We ran HSE06-D3(BJ)//r²SCAN+rVV10 on the reaction [C4H7O2]* + Hf(NMe2)4 → NMe2* + [C4H7O2]Hf(NMe2)3* (Hf(NMe2)4 = tetrakis(dimethylamido)hafnium) at a full inhibitor layer of butanoic acid (bound by nPrCOOH + OH* → C4H7O2* + H2O; 5.0 per nm²), less one molecule per cell, on amorphous HfO2 with 6.7×10¹⁴ OH/cm² (1.19 nm² cell) (remark: not checked against measurements; a higher saddle may lie on the way; from a constrained structure, not a true saddle; one patch of a glass that a learned potential made) and found that its transition-state energy (relative to the separated reactants) is 2.43 eV and its activation barrier (from the adsorbed state) is 3.33 eV.

We ran optB88-vdW//r²SCAN+rVV10 on the reaction [C4H9S]* + Al(iBu)3 → iBu* + [C4H9S]Al(iBu)2 (Al(iBu)3 = triisobutylaluminium) at a full inhibitor layer of butanethiol (bound by BuSH → C4H9S* + ½ H2; 6.1 per nm²), less one molecule per cell, on bare (110) face of tungsten (1.48 nm² cell) (remark: not checked against measurements; from a constrained structure, not a true saddle; the reference layer relaxed to a lower form) and found that its transition-state energy (relative to the separated reactants) is 3.74 eV and its activation barrier (from the adsorbed state) is 4.76 eV.

We ran rev-vdW-DF2//r²SCAN+rVV10 on the reaction [C6H6N]* + ZrCl4 → Cl* + [C6H6N]ZrCl3 at a full inhibitor layer of aniline (bound by aniline → C6H6N* + ½ H2; 4.5 per nm²) on pristine TiN(100) (1.78 nm² cell) (remark: not checked against measurements; from a constrained structure, not a true saddle; the constraint may raise the top) and found that its transition-state energy (relative to the separated reactants) is 1.32 eV and its activation barrier (from the adsorbed state) is 1.60 eV.

When the reaction Cu(dmap)2 → Cu(dmap)* + dmap* (Cu(dmap)2 = bis(1-dimethylamino-2-propoxo)copper) on bare (111) face of copper (1.48 nm² cell) is calculated with rev-vdW-DF2//r²SCAN+rVV10 (remark: r2SCAN+rVV10 missed its lab check on barriers; a higher saddle may lie on the way), the transition-state energy (relative to the separated reactants) is -1.68 eV.

When the reaction Ru(tmm)(CO)3 → Ru(tmm)(CO)2* + CO* (Ru(tmm)(CO)3 = tricarbonyl(trimethylenemethane)ruthenium) at a full inhibitor layer of diethyl sulfide (bound by Et2S → C2H5S* + C2H5*; 2.5 per nm²) on bare (0001) face of ruthenium (1.57 nm² cell) is calculated with optB88-vdW//r²SCAN+rVV10 (remark: not checked against measurements; the inhibitors move aside, over an unknown barrier; the top may be a constrained point on the way into the layer), the transition-state energy (relative to the separated reactants) is 0.37 eV and the shift of the transition-state energy by the inhibitor (inhibited less uninhibited surface, each at its best site) is 3.52 eV.

We ran optB88-vdW//r²SCAN+rVV10 on the reaction OH* + Si(OH)(OtBu)3 → C12H27O4Si* + H2O (Si(OH)(OtBu)3 = tris(tert-butoxy)(hydroxy)silane) at a full inhibitor layer of (dimethylamino)trimethylsilane (bound by SiMe3(NMe2) + H* → SiC3H9* + C2H7N; 2.8 per nm²), less one molecule per cell, on amorphous SiO2 with 4.1×10¹⁴ OH/cm² (1.45 nm² cell) (remark: not checked against measurements; one patch of a glass that a learned potential made; the slab has a lower form) and found that its transition-state energy (relative to the separated reactants) is 0.27 eV, its activation barrier (from the adsorbed state) is 1.56 eV, its shift of the transition-state energy by the inhibitor (inhibited less uninhibited surface, each at its best site) is 0.60 eV, its reaction energy (from the separated reactants to the adsorbed products) is -0.34 eV and its reaction energy (from the separated reactants to the separated products) is 0.00 eV.